{"compound": "SrCu2O2", "space_group": "I41/amd", "method": "DFT-r2SCAN", "theoretical direct gap Eg^dir [eV]": 2.12, "lab value": "band gap = 3.3 eV (298 K)"}
{"compound": "Er6CoBr10", "space_group": "P-1", "method": "r2SCAN+rVV10", "remark": "4f levels left out", "theoretical direct gap Eg^dir [eV]": 0.32}
{"compound": "RaF2", "space_group": "Fm-3m", "method": "DFT-r2SCAN", "theoretical direct gap Eg^dir [eV]": 6.78, "theoretical band gap with SOC [eV]": 6.42}
{"compound": "Sr3Lu4O9", "space_group": "R32", "method": "DFT-r2SCAN", "theoretical direct gap Eg^dir [eV]": 3.52}
{"compound": "BaAl2As2O7", "space_group": "R32", "method": "DFT-r2SCAN", "theoretical direct gap Eg^dir [eV]": 4.86}
{"compound": "MgMnSe2", "space_group": "P-4m2", "method": "r2SCAN+rVV10", "theoretical direct gap Eg^dir [eV]": 2.88}
{"compound": "Cd2OS", "space_group": "I-42d", "method": "DFT-r2SCAN", "theoretical direct gap Eg^dir [eV]": 0.65}
{"compound": "weberite-type La3TaO7", "method": "DFT-r2SCAN", "theoretical direct gap Eg^dir [eV]": 4.31, "theoretical band gap with SOC [eV]": 4.07, "lab value": "band gap = 4.6 eV (orthorhombic weberite)"}